Task: estimate the LDA result for a neutral N interstitial in In4AlGaN6 (Cm) (36-atom cell, from the pure elements) (remark: doubtful: it includes the strain energy of another functional's geometry).
Answer: defect formation energy 1.99 eV

Task: estimate the r2SCAN result for the neutral Zr vacancy in hafnium zirconium nitride HfZrN₂ (P6̄m2) (36-atom supercell, elemental reference states).
Answer: defect formation energy 3.81 eV

Task: estimate the PET-OMAD-S (machine-learned potential) result for neutral In on the Al site in indium gallium aluminum oxide In₂GaAlO₆ (R3) (40-atom supercell, elemental reference states).
Answer: defect formation energy 3.82 eV

Task: estimate the PET-MAD-S 1.6 (machine-learned potential) result for the neutral Se vacancy in TlBiSeTe (R3m) (28-atom supercell, elemental reference states).
Answer: defect formation energy 2.16 eV

Task: estimate the MACE-MPA-0 (machine-learned potential) result for the neutral As vacancy in CdAs₂O₆ (P3̄1m) (27-atom supercell, elemental reference states).
Answer: defect formation energy 11.20 eV

Q: What does PBE give for a neutral Se vacancy in Cd2SSe (P3m1) (36-atom cell, from the pure elements)?
A: The defect formation energy is 2.46 eV.

Task: estimate the SevenNet-0 (machine-learned potential) result for a neutral Pt vacancy in L11 PtCu (R-3m) (32-atom cell, Cu-rich).
Answer: defect formation energy 1.00 eV

Task: estimate the MACE-MPA-0+D3(BJ) (machine-learned potential) result for the neutral O vacancy (5-fold site) in strontium titanium oxide SrTiO₃ (Amm2) (30-atom supercell, elemental reference states).
Answer: defect formation energy 5.26 eV

Q: What does SevenNet-0 (machine-learned potential) give for the neutral O vacancy (site 3 of 3) in magnesium zinc oxide Mg₄ZnO₅ (R3̄m) (40-atom supercell, elemental reference states)?
A: The defect formation energy is 7.23 eV.

Q: What does SevenNet-0 (machine-learned potential) give for neutral Al on the Zr site in zirconium aluminum boride ZrAlB₄ (Pmmm) (24-atom supercell, elemental reference states)?
A: The defect formation energy is 2.82 eV.

Q: What does rev-vdW-DF2 give for the neutral Zn vacancy (14-fold site) in intermetallic ScZn₁₂ (C2/m) (26-atom host supercell, Zn-rich regime) (remark: doubtful: it includes the strain energy of another functional's geometry)?
A: The defect formation energy is 0.71 eV.

Task: estimate the r2SCAN result for the neutral C vacancy (site 2 of 4) in Al₃V₃C₄O₄ (Pm) (28-atom supercell, elemental reference states) (remark: doubtful: it includes the strain energy of another functional's geometry).
Answer: defect formation energy 1.35 eV